Calculated properties

We ran WC on YSc2N3 (Immm) (remark: doubtful: it includes the strain energy of another functional's geometry) and found that its heat of formation is -1.95 eV per atom.